r2SCAN+rVV10 predicts that RbNaTlBi (space group R3m, #160) has a valence-band separation E$_{v1}$ − E$_{v2}$ of 0.47 eV.